Compound & Space group & System & Functional & Result \\
\hline
LiSrP & No. 187 & -2.4% (11$\bar{2}$0) biaxial strain & SG4 & energy relative to the unstrained cell 9.320 meV/atom; mean in-plane stress, positive in tension -2.857 GPa \\
Bi2OS2 & Ibam & +3% shear strain between [100] and [001] & PET-OMAD-S+D3(BJ) (machine-learned potential) & energy relative to the unstrained cell 1.528 meV/atom; shear stress 0.802 GPa \\
Ga$_{5}$PAsSb$_{3}$ & No. 160 & +1.6% (10$\bar{1}$0) biaxial strain & r²SCAN0+SOC & energy relative to the unstrained cell 6.152 meV/atom; mean in-plane stress, positive in tension 2.354 GPa \\
monocalcium aluminate & No. 11 & under uniaxial strain of -2.4% in the [100] direction & PET-OMat-S (machine-learned potential) & energy relative to the unstrained cell 7.359 meV/atom; uniaxial stress, positive in tension -9.371 GPa \\
β-tellurium trioxide & - & -1.5% (11$\bar{2}$0) biaxial strain & PBEsol & energy relative to the unstrained cell 5.096 meV/atom; mean in-plane stress, positive in tension -4.778 GPa \\
Cu$_{2}$Co$_{2}$PtNi & No. 123 & -0.5% (001) biaxial strain & EAM (force field) & energy relative to the unstrained cell 0.252 meV/atom; mean in-plane stress, positive in tension -0.672 GPa \\
Lu2PbI2 & R-3m & -2.25% biaxial strain in the (0001) plane & HSE06+D3(BJ) & energy relative to the unstrained cell 8.625 meV/atom; mean in-plane stress, positive in tension -1.820 GPa \\
ScInSe2 & P63/mmc & +1% biaxial strain in the (0001) plane & r²SCAN+rVV10 & energy relative to the unstrained cell 1.459 meV/atom; mean in-plane stress, positive in tension 0.919 GPa \\
Ag$_{2}$HgSiSe$_{4}$ & No. 121 & shear strain of +6.75% between the [110] and [001] directions & r²SCAN & energy relative to the unstrained cell 6.310 meV/atom; shear stress 1.171 GPa \\
zinc(II) oxide & No. 186 & -0.5% (11$\bar{2}$0) biaxial strain & PET-MAD-S 1.6 (machine-learned potential) & energy relative to the unstrained cell 0.309 meV/atom; mean in-plane stress, positive in tension -0.871 GPa \\
HfZrN$_{2}$O & No. 107 & under uniaxial strain of +1.5% in the [110] direction & BEEF-vdW & energy relative to the unstrained cell 2.654 meV/atom; uniaxial stress, positive in tension 3.329 GPa \\
CdI2-type hafnium diselenide & - & under uniaxial strain of -0.5% in the [0001] direction & rev-vdW-DF2 & energy relative to the unstrained cell 0.106 meV/atom; uniaxial stress, positive in tension -0.205 GPa \\
BiSbIn$_{2}$O$_{6}$ & No. 31 & under uniaxial strain of +2% in the [001] direction & PBEsol & energy relative to the unstrained cell 2.215 meV/atom; uniaxial stress, positive in tension 2.644 GPa \\
ordered In$_{0.25}$Al$_{0.75}$Sb & No. 156 & +1% (11$\bar{2}$0) biaxial strain & r²SCAN & energy relative to the unstrained cell 2.084 meV/atom; mean in-plane stress, positive in tension 1.075 GPa \\
alarsite (aluminium arsenate) & - & ε$_{biax}$ = +1.5% in the (0001) plane, all other strains zero & PET-OMat-S (machine-learned potential) & energy relative to the unstrained cell 1.393 meV/atom; mean in-plane stress, positive in tension 0.993 GPa \\
ordered Mg$_{0.75}$Zn$_{0.25}$O & No. 166 & under uniaxial strain of -0.5% in the [0001] direction & PET-OMat-S (machine-learned potential) & energy relative to the unstrained cell 0.230 meV/atom; uniaxial stress, positive in tension -1.488 GPa \\